| Compound | Symmetry | Functional | Remark | Mixing enthalpy with respect to Pmc21 SeO$_2$ and Pmc21 TeO$_2$ [meV atom⁻¹] |
|---|---|---|---|---|
| TeSe3O8 | Pm | HSE06+D3 | doubtful: the cell and its end members may not have kept one structure | -0.147 |
| Te$_3$SeO$_8$ | No. 6 | rev-vdW-DF2 | doubtful: the cell and its end members may not have kept one structure | 1.860 |
| TeSeO$_4$ | No. 26 | DFT-LDA | doubtful: it includes the strain energy of another functional's geometry | -8.728 |